{"compound": "silicon (001) (clean, 2x1 reconstruction)", "system": "band of the rock of AsH2 bonded to Si (one mode per cell) at the reacting site after the step AsH3(g) → AsH2* + H* (at the two atoms of one dimer (bare Si and bare Si)), cell area 2.4 nm²", "method": "PBEsol", "remark": "not checked against measurements; the product may have lower forms", "infrared intensity I_⊥ (per cell, field perpendicular to the surface plane) [km/mol]": 2.4}